First-principles data

At the r2SCAN meta-GGA level, Hf6FePt2 (Amm2) shows a plasma energy ħω_p of 2.43 eV, a root mean square (RMS) electron velocity on the Fermi surface of 2.20 ×10⁵ m/s, a resistivity–mean free path product (ρλ) of 20.6 ×10⁻¹⁶ Ω m², a minimum plasma frequency of 1.62 eV, a max. plasma freq. of 3.44 eV and a ρλ along the most favorable axis of 11.1 ×10⁻¹⁶ Ω m².

According to r2SCAN meta-GGA, Hf2V3Ir (R-3m) has a V/N of 16.1 Å^3/atom.

At the r²SCAN with spin–orbit coupling level, Cs2MgCdP2 (P-4m2) shows a valence-band spin splitting of 0.00 meV and a spin splitting ΔCB of 0.00 meV.

At the HSE06 hybrid DFT level, NaLa2InSe4 (P2/m) shows a calculated bandgap of 1.15 eV.

At the r2SCAN meta-GGA level, calcium metaborate(II) shows an average net Bader charge per Ca atom of 1.63 e, an average net Bader charge per B atom of 2.42 e and an average net Bader charge per O atom of -1.62 e.

At the r²SCAN+rVV10 level, C8H12N6NiO6 (P21/c) shows an electron effective mass me* at 3° to [10−1] of 33 mₑ.

According to r2SCAN meta-GGA, Pd6PtGa (P4/mmm) has a palladium 4d density of states at the Fermi energy per eV per palladium atom of 1.06, a platinum 5d density of states at the Fermi energy per eV per platinum atom of 1.06, a gallium 4s density of states at the Fermi energy per eV per gallium atom of 0.046 and a gallium 4p density of states at the Fermi energy per eV per gallium atom of 0.17.

According to r2SCAN meta-GGA, Hf2FeAl3 (R-3m) has a V/N of 16.5 Å^3/atom.